Simulation summary

Within RPBE on r2SCAN geometries, Ni impurity in cubic ZrC (space group #225) (Δμi ≤ 0 and vacancy E_f ≥ 0 as the only bounds on the rich limits, no limits from other compounds) (remark: the same calculation in r2SCAN missed its lab check; this route is in doubt) is found to have an equilibrium activation energy of diffusion by Zr vacancies, from its most stable site (Zr-rich) of 11.13 eV and an equilibrium activation energy of diffusion by Zr vacancies, from its most stable site (C-rich) of 8.51 eV.